DFT results

Crystal & Symmetry & Method & Remark & Highest phonon wavenumber at q = 0 (without LO–TO splitting) [cm^-1] \\
\hline
KEuIrH6 & F-43m & r²SCAN & without LO-TO splitting & 2020 \\
Fe₂BaNaF₉ & No. 14 & r2SCAN+U & without LO-TO splitting & 593 \\